Calculated properties

2H-MoS2, point defect H_i, 2H polytype, at the measured lattice, charge -1, atom: S with 3 Mo at 2.39 to 2.41 Å, 4.5 Å from the defect by r2SCAN -> ground-state partial charge on sulfur from Bader analysis -0.65 e, defect-induced change in the Bader charge on sulfur -0.03 e
low-cristobalite SiO2 (101) facet terminated by single silanols at 4.9/nm², S atom (in C12H15HfS; bonded to H and Hf; accepting 2 H bonds from O) of the adsorbed product of the step O-Hf(MeCp)2(OMe)* + H2S → O-Hf(MeCp)2(SH)* + MeOH (earlier: Hf(MeCp)2Me(OMe) binds at O-H and loses Me as CH4), adsorption density 0.61 nm⁻² by r2SCAN on r2SCAN+rVV10 geometries (remark: the product may have lower forms) -> initial-state Bader charge of S (no core hole) -0.56 e, Bader charge on S in the core-hole state, including the charge of the hole -0.34 e, ΔN_Bader of the adsorbate (core-hole state minus ground state, overestimates charge transfer) 0.13
2H-WS2, point defect N_S, 2H polytype, at the measured lattice, charge -1, atom: S with 3 W at 2.41 to 2.42 Å and 1 N at 2.76 Å, 2.8 Å from the defect by r2SCAN -> ground-state partial charge on sulfur from Bader analysis -0.68 e, defect-induced change in the Bader charge on sulfur 0.01 e
Mo(110), with half a layer of O in threefold hollows (2×1), S atom (bonded to H and C, and to Mo of the surface; donating an H bond to O) of intact adsorbed MeSH, coverage 0.89 per nm² by r2SCAN on r2SCAN+rVV10 geometries (remark: at best metastable, as a reacted form is lower) -> initial-state Bader charge of S (no core hole) -0.04 e, Bader charge on S in the core-hole state, including the charge of the hole -0.15 e, ΔN_Bader of the adsorbate (core-hole state minus ground state, overestimates charge transfer) 0.55